When InGa2Al2As5 (space group I-4m2) (-3% uniaxial strain parallel to [110]) is calculated with DFT (r2SCAN), the ΔE vs. the undeformed cell is 4.951 meV/atom and the uniaxial stress (+ tensile, − compressive) is -2.137 GPa.

We ran PET-OMat-S+D3(BJ) (machine-learned potential) on GeSiO4 (space group I4_1md) (uniaxially strained by +2% along [110], zero transverse strain) and found that its ΔE vs. the undeformed cell is 3.300 meV/atom and its uniaxial stress (+ tensile, − compressive) is 6.103 GPa.

We ran hybrid DFT (HSE06) on AgCu2AsTe4 (space group I-42m) ((001) in-plane biaxial strain of +1.6%) and found that its ΔE vs. the undeformed cell is 2.381 meV/atom and its average in-plane stress (σxx + σyy)/2 (tensile > 0) is 0.833 GPa.

When SiO2 (space group Ibam) (-1.2% biaxial strain in the (010) plane) is calculated with DFT (r2SCAN), the ΔE vs. the undeformed cell is 1.139 meV/atom and the average in-plane stress (σxx + σyy)/2 (tensile > 0) is -1.201 GPa.